{"compound": "LN-type zinc metatitanate", "method": "HSE06+BSE", "binding energy E_bind of the lowest momentum-direct exciton [eV]": 0.483, "energy of the first bright exciton [eV]": 4.245, "index of refraction at 589 nm (excitons included)": 2.445}
{"compound": "trigonal SrCl₂ (strontium chloride)", "space_group": "P3̄m1", "method": "HSE06+BSE", "binding energy E_bind of the lowest momentum-direct exciton [eV]": 0.757, "energy of the first bright exciton [eV]": 5.710, "index of refraction at 589 nm (excitons included)": 1.791, "observed": "SrCl2 (Fm-3m): refractive index = 1.6"}